Task: estimate the r2SCAN meta-GGA result for MgNb₃O₆ (space group No. 182).
Answer: volumetric mass density 5.62 g/cm³, formation energy with respect to competing phases 56 meV/atom, cohesive energy per atom 6.51 eV atom⁻¹ and DOS at the Fermi level 0.23 per eV per atom

Task: estimate the r2SCAN meta-GGA result for CoGe (space group No. 191).
Answer: volumetric mass density 8.11 g/cm³, formation energy with respect to competing phases 42 meV/atom, cohesive energy per atom 4.37 eV atom⁻¹ and DOS at the Fermi level 0.33 per eV per atom
In experiments on CoGe (Ni3Sn4 type, C2/m), the density is 8.24 g/cm³ (pycnometric).

Q: What does r2SCAN meta-GGA give for BeGeN₂ (space group No. 122)?
A: The volumetric mass density is 4.95 g/cm³, the formation energy with respect to competing phases is -158 meV/atom and the cohesive energy per atom is 5.07 eV atom⁻¹.

Task: estimate the r2SCAN meta-GGA result for Ta₁₃Sn₂C₁₂ (space group No. 164).
Answer: volumetric mass density 13.25 g/cm³, cohesive energy per atom 8.07 eV atom⁻¹ and DOS at the Fermi level 0.282 per eV per atom